First-principles data

crystal  space group  system  functional  remark  result
Ga₂Li₂SSe₃  C2  -  DFT-r2SCAN  -  compression modulus 42 GPa
C49 HfSi2  Cmcm  at 8 GPa  AM05  -  electronic density of states near the Fermi level (within about 0.2 eV) 0.201 states/eV per atom
Zn₃Cd₂S₃Se₂  Imm2  -  DFT-r2SCAN  -  reciprocal of the direction-averaged inverse hole effective mass 0.380 m_e
LiYPdSn  F-43m  -  DFT (LDA)  -  formation energy from the elements -0.89 eV atom⁻¹
Ga₅As₄Sb  Imm2  -  PET-OMAD-S (machine-learned potential)  -  elastic Debye temperature θ_D 298.2 K
Cs₃AsS₃  R3m  -  PET-MAD-S 1.6+D3(BJ) (machine-learned potential)  -  atomic volume 34.2 A^3/atom
Hf₂S  P6₃/mmc  +2.4% biaxial strain parallel to (10-10)  DFT-r2SCAN  doubtful  electronic density of states near the Fermi level (within about 0.2 eV) 0.492 states/eV per atom
Sc₂SiGeO₇  Cm  -2.25% biaxial strain parallel to (001)  DFT-PBEsol  -  elastic strain energy 7.084 meV atom⁻¹; mean in-plane stress (negative in compression) -4.385 GPa